DFT results

[GGA-PBE] monoclinic Ni3Sn2Sb2 (001) surface (C2/m), 15.5 Å film: WF = 4.16 eV
[GGA-PBE] MgZnScAl3O8 (R3m) (remark: doubtful: it includes the strain energy of another functional's geometry): E_form = -2.82 eV per atom
[GGA-PBEsol] CdHgTe2 (P3m1): cell volume per atom = 34.4 Å³ per atom
[GGA-PBEsol] Ni2GeSi (P21/m), (010) surface, 5.1 Å film: specific surface energy = 1.85 J/m^2